Simulation summary

r²SCAN+rVV10 predicts that CH5NaO6P2 (P21/c) has an effective mass of electrons of 0.54 m₀.